According to RPBE ΔSCF on r²SCAN+rVV10 geometries, a surface Au atom (bonded to 9 Au, and to Cl of the adsorbate; level with the adsorbate-free surface's top heavy atom; one of 3 alike) beside the adsorbed product of the step MoO2Cl2 → MoO2Cl* + Cl* on pristine Au(111) (surface coverage 0.86 nm⁻²) (remark: its lab check passed, but had no case like this; the real surface's full reconstruction is left out; the product may have lower forms) has a BE(Au 4f7/2) relative to the Fermi edge with single-line experimental calibration of 83.55 eV and an Au 4f7/2 BE shift from the substrate signal of -0.39 eV.